Crystal & System & Theory & Remark & net rise of the AlF over the first 56.03 fs [angstrom] & net rise of the AlF over the first 69.13 fs [angstrom] & net rise of the AlF over the first 82.38 fs [angstrom] & net rise of the AlF over the first 97.37 fs [angstrom] & net rise of the AlF over the first 114.3 fs [angstrom] \\
\hline
rearranged form of amorphous Al2O3 with F, then modified (O replaced by 2 F: 0.9 per nm²) & recoil ejection of AlF from the surface, kick along the outward normal to the group AlF as a whole with ligands that it shared with its neighbours, which has 3 Al-O, 1 Al-F and 1 F-Al bonds to the surface and whose Al lies 3.95 Å below the highest atom, 1.11 nm² cell at 0 K, one trajectory after a recoil of 27.5 eV & r2SCAN molecular dynamics & a learned potential made the glass & 3.54 & 4.05 & 4.52 & 5.01 & 5.54 \\